Within DFT (LDA), rammelsbergite (NiAs2) [Pnnm] is found to have a density of states N(E) averaged over approximately E_F ± 0.2 eV of 0.399 states/eV per atom.
Within LAK, InGa2B2As5 [I-4m2] is found to have a m_h* (harmonic average over directions) of 0.150 m0.
Within DFT (PBEsol), Ca2SeSO6 [Pmn21] (+3.6% biaxial strain in the (001) plane) is found to have a calculated minimum direct band gap of 4.197 eV.
Sc₂InAlO₆ [R3] was studied in SevenNet-0 (machine-learned potential), where its minimum optical phonon frequency ω_min at the Γ point (imaginary modes negative) equals 153.1 cm-1.
Within DFT (PBE), CoNiSi₂ [Pmn2₁] ((100) biaxial strain, ε = -0.5%) is found to have a distance from cobalt to the furthest atom in its first coordination sphere of 2.743 Å and an out-of-plane strain ε_⊥ for the (100) orientation of 0.894 %.
Sc₂Ni₂SnTe [R3m] (under 9 GPa) was studied in DFT (PBEsol), where its lattice parameter a equals 4.181 Å, its length of lattice vector c equals 20.46 Å, its volumetric mass density equals 7.294 g/cc, its avg. NN distance r_NN equals 2.529 Å, its shortest Ni–X distance (X in the first shell) equals 2.498 Å and its distance from nickel to the furthest atom in its first coordination sphere equals 2.599 Å.
Within DFT (r2SCAN), Ba2CaIrO6 [Fm-3m] (+2.4% uniaxial strain along [001]) (remark: not the ground state) is found to have a net magnetization of 0.0 μB per atom.
A two-dimensional crystal of ZrTiSe₃Te was studied in DFT (PBE) (remark: doubtful), where its E_vac − E_F equals 5.0 eV.
Within DFT (PBEsol), Sc₂AlN₃ [Immm] ((001) biaxial strain, ε = +3%) (remark: without LO-TO splitting) is found to have a top zone-centre optical mode of 597 cm-1.
Sn₅S₃Te₂ [R3̄m] was studied in SevenNet-l3i5 (machine-learned potential), where its minimum optical phonon frequency ω_min at the Γ point (imaginary modes negative) equals -79.56 cm-1.
Within DFT (PBE), PbGeP₂ [I4̄2d] is found to have a ΔH_f of 0.1 eV/atom.
Within GLLB-SC, GeSiO4 [Cmmm] (at 6 GPa) is found to have a CBM effective mass of 0.40 m0.